First-principles data

r2SCAN predicts that C54 TiSi$_2$ with Mg substituted on Si sites at the (131) twin boundary (most stable site, solute coverage 1 atom/0.73 nm², axes ordered a < b < c) has a shortest Mg-Si distance from the solute of 2.61 Å, a shortest Mg-Ti distance from the solute of 2.78 Å, a Bader charge of the Mg solute of 1.55 e and a Voronoi volume of the Mg solute of 15.2 Å³.